Calculated properties

1. orthorhombic SrGa$_2$O$_4$ (No. 62): GGA-PBEsol m$_h$* (harmonic average over directions) 1.200 m_0
2. tetragonal In$_4$PAs$_2$Sb (No. 115): MACE-MPA-0 (machine-learned potential) heat of formation -0.2 eV/atom
3. tetragonal Ba$_4$CuAgAu$_2$O$_8$ (No. 139), under 10 GPa: GGA-PBEsol volume per atom 15 Å³ per atom
4. Au6Mn5 (Immm), at 16 GPa: GGA-PBEsol lattice parameter along the a axis 4.184 Å, cell parameter along the b axis 6.251 Å, c lattice constant 12.23 Å, density ρ 15.12 g/cm³, ⟨d$_{NN}$⟩ 2.579 Å, shortest Au–neighbor distance in the first coordination shell 2.521 Å
5. cubic YAu$_2$Sn (No. 225): MACE-MPA-0 (machine-learned potential) heat of formation -0.7 eV/atom
6. tetragonal Au$_3$Ag (No. 139): HSE06 Debye temperature derived from elastic moduli 169.2 K
7. monoclinic NbMo$_3$ (No. 11): rSCAN DOS within ~0.2 eV of E$_F$ 0.657 states/eV per atom
8. tetragonal V$_5$CuFe$_4$ (No. 123): LDA (VWN) DOS within ~0.2 eV of E$_F$ 1.300 states/eV per atom, largest local spin magnetic moment μ$_{spin}$ 0.000 Bohr magnetons
9. CrNi6Bi (P4/mmm): PBEsol+SOC DOS within ~0.2 eV of E$_F$ 1.105 states/eV per atom, largest local spin magnetic moment μ$_{spin}$ 2.078 Bohr magnetons, largest absolute orbital contribution to an atom's magnetic moment 0.037 Bohr magnetons
10. trigonal PtSn$_2$V$_2$S$_{10}$ (No. 164): rev-vdW-DF2 lattice parameter along the a axis 3.516 Å, c lattice constant 27.99 Å, density ρ 4.738 g/cm³, ⟨d$_{NN}$⟩ 2.465 Å
11. trigonal In$_9$Al$_3$O$_2$ (No. 164): GGA-PBEsol density ρ 6.236 g/cm³, ⟨d$_{NN}$⟩ 2.480 Å, lattice parameter along the a axis 6.888 Å, c lattice constant 7.428 Å, mean first-shell distance at the In site 2.414 Å
12. Si4CSn3 (Pmm2): SCAN (remark: doubtful: it includes the strain energy of another functional's geometry) heat of formation 0.4 eV/atom
13. Ta7Mo (R-3m), +3.6% uniaxial strain along [1-100], other dimensions held: r²SCAN ⟨d$_{NN}$⟩ 2.824 Å, shortest Mo–neighbor distance in the first coordination shell 2.792 Å, d$_{max}$ from Mo to its first coordination shell 2.931 Å
14. CsScMnBr6 (P312): HSE06 lattice parameter along the a axis 6.975 Å, c lattice constant 8.215 Å, density ρ 3.417 g/cm³, ⟨d$_{NN}$⟩ 2.776 Å
15. tetragonal Ti$_5$Co$_4$Ag (No. 123): MS0 (remark: doubtful) net spin moment 0.5 μB/atom
16. monoclinic CoMoSe$_4$ (No. 13): GGA-PBEsol DOS within ~0.4 eV of E$_F$ 0.555 states/eV per atom, G$_H$ 65.51 GPa, Young's modulus (Voigt–Reuss–Hill average) 165.5 GPa, Hill-averaged Poisson ratio 0.263, longitudinal acoustic velocity (polycrystalline average) 5.293 km/s, transverse elastic wave velocity in the polycrystal 2.999 km/s